MnCo2Zn [No. 225] was studied in MACE-MPA-0 (machine-learned potential), where its atomic volume equals 11.9 Å³/atom.

Ir4Bi4TeS3 [No. 146] was studied in PBEsol, where its atomic volume equals 20.3 Å³/atom.

SrCF [No. 12] was studied in r2SCAN, where its atomic volume equals 17.7 Å³/atom.

Within r2SCAN, Al3PAs2 [No. 44] is found to have an atomic volume of 22.0 Å³/atom.

ZrNbNiP [No. 11] was studied in PBEsol, where its atomic volume equals 15.2 Å³/atom.

Within PET-OMAD-S (machine-learned potential), NbWSiC3 [No. 8] is found to have an atomic volume of 12.3 Å³/atom.

Ag2HgSiS3Te [No. 8] was studied in PET-MAD-S 1.6 (machine-learned potential), where its atomic volume equals 24.2 Å³/atom.

TaRh [No. 10] was studied in r2SCAN+SOC, where its atomic volume equals 15.7 Å³/atom.

Within r2SCAN, Sc3NiZn2 [No. 65] is found to have an atomic volume of 17.5 Å³/atom.

TiNiSi2 [No. 129] was studied in r2SCAN, where its atomic volume equals 13.2 Å³/atom.

Within PBEsol, CrCo5Ga4 [No. 123] is found to have an atomic volume of 11.4 Å³/atom.

Within MACE-MPA-0+D3(BJ) (machine-learned potential), AgGaP2S6 [No. 5] is found to have an atomic volume of 20.0 Å³/atom.